{"formula": "C2/m β-Ga2O3 with 4.17% Ti-for-Ga substitution (1.6×10²¹ dopants per cm³)", "case": "periodic supercell, dopant charge state q = 0, site next to 6 O, undoped r2SCAN cell parameters, site point group m, SOC not included", "xc": "TASK on r2SCAN geometries", "remark": "not checked against measurements", "Ti contribution to the conduction band minimum [%]": 1.8, "conduction band edge spin splitting (minority minus majority) [eV]": 0.014}